Within diffusion Monte Carlo on cohesion (with LDA's fixed nodes), MgCN2 [Pnma, No. 62] is found to have a cohesive energy E_coh from diffusion quantum Monte Carlo of 5.41 eV atom⁻¹.
Within diffusion Monte Carlo on cohesion (with LDA's fixed nodes), B3 BeS is found to have a cohesive energy E_coh from diffusion quantum Monte Carlo of 4.40 eV atom⁻¹. Experimentally, it has a cohesive energy of 199.7 kcal/mol.
rhombohedral Al4C3 was studied in diffusion Monte Carlo on cohesion (with LDA's fixed nodes), where its cohesive energy E_coh from diffusion quantum Monte Carlo equals 5.52 eV atom⁻¹.
CrVO4-type GaPO4 was studied in diffusion Monte Carlo on cohesion (with LDA's fixed nodes), where its cohesive energy E_coh from diffusion quantum Monte Carlo equals 5.35 eV atom⁻¹.
AlN [Fm-3m] was studied in diffusion Monte Carlo on cohesion (with LDA's fixed nodes), where its cohesive energy E_coh from diffusion quantum Monte Carlo equals 5.62 eV atom⁻¹. In experiments on AlN (P63mc), the cohesive energy is 5.76 eV per atom (heats of formation).
Within diffusion Monte Carlo on cohesion (with LDA's fixed nodes), chalcopyrite MgSiAs2 [I-42d] is found to have a cohesive energy E_coh from diffusion quantum Monte Carlo of 3.42 eV atom⁻¹.
Within diffusion Monte Carlo on cohesion (with LDA's fixed nodes), YSc3O6 [P21/m] is found to have a cohesive energy E_coh from diffusion quantum Monte Carlo of 7.12 eV atom⁻¹.
BaAl(BO3)F2 [P6_3/m, No. 176] was studied in diffusion Monte Carlo on cohesion (with LDA's fixed nodes), where its cohesive energy E_coh from diffusion quantum Monte Carlo equals 6.15 eV atom⁻¹.